Calculated properties

LiNa2N3O6 (Imm2, No. 44) | r²SCAN (remark: doubtful: it includes the strain energy of another functional's geometry) | ΔE_mix vs. Imm2 NaNO2 and Imm2 LiNO2 9.462 meV/atom